{"compound": "CuPt-ordered Ga0.5Al0.5As", "space_group": "R3m, No. 160", "method": "revPBE+D3(BJ)", "remark": "doubtful: it includes the strain energy of another functional's geometry", "formation energy per atom [eV per atom]": -0.33}
{"compound": "corundum-type Rh2O3", "method": "revTPSS", "remark": "doubtful: it includes the strain energy of another functional's geometry", "formation energy per atom [eV per atom]": -0.66, "experimental value": "Rh2O3 (phase not stated): formation enthalpy = -91.5 kcal/mol (298 K)"}
{"compound": "Mo3CoB3", "space_group": "Cmcm, No. 63", "method": "MACE-MPA-0 (machine-learned potential)", "formation energy per atom [eV per atom]": -0.51}
{"compound": "ordered Zr0.5Ti0.5S", "space_group": "P4mm, No. 99", "method": "PET-OMat-S (machine-learned potential)", "formation energy per atom [eV per atom]": -1.37}
{"compound": "antifluorite Li2S", "space_group": "Fm-3m, No. 225", "method": "rSCAN", "formation energy per atom [eV per atom]": -1.51, "experimental value": "formation enthalpy = -441.4 kJ/mol, or -1.525 eV/atom (298.15 K)"}
{"compound": "HfPtS4", "space_group": "P2/m", "method": "PBE+D3(BJ)", "formation energy per atom [eV per atom]": -0.99}
{"compound": "ordered GaP0.5As0.5", "space_group": "C2/m, No. 12", "method": "PBEsol+D3", "formation energy per atom [eV per atom]": -0.23}
{"compound": "MnP2GeSe6", "space_group": "C2, No. 5", "method": "rev-vdW-DF2", "formation energy per atom [eV per atom]": -0.17}
{"compound": "ordered PdSe1.75S0.25", "space_group": "R3, No. 146", "method": "DFT-PBE", "formation energy per atom [eV per atom]": -0.24}
{"compound": "InScO3", "space_group": "R3c, No. 161", "method": "DFT-PBEsol", "formation energy per atom [eV per atom]": -2.59}
{"compound": "BaSrBi", "space_group": "Imm2", "method": "PW91", "remark": "doubtful: it includes the strain energy of another functional's geometry", "formation energy per atom [eV per atom]": -0.78}
{"compound": "SnS2", "space_group": "Fd-3m", "method": "DFT-PBE", "remark": "doubtful: it includes the strain energy of another functional's geometry", "formation energy per atom [eV per atom]": -0.28, "experimental value": "SnS2 (P-3m1): formation enthalpy = -167 kJ/mol, or -0.577 eV/atom (298 K)"}
{"compound": "Sc3TaO7", "space_group": "C2221", "method": "DFT-PBEsol", "formation energy per atom [eV per atom]": -3.37}
{"compound": "B31 NiSi", "method": "vdW-DF-C09", "remark": "doubtful: it includes the strain energy of another functional's geometry", "formation energy per atom [eV per atom]": -0.53, "experimental value": "formation enthalpy = -89.6 kJ/mol (298 K)"}
{"compound": "MgSiTe3", "space_group": "R3m, No. 160", "method": "rev-vdW-DF2", "remark": "doubtful: it includes the strain energy of another functional's geometry", "formation energy per atom [eV per atom]": -0.19}
{"compound": "Bi2Sb2S3TeSe2", "space_group": "Pm, No. 6", "method": "rev-vdW-DF2", "formation energy per atom [eV per atom]": -0.35}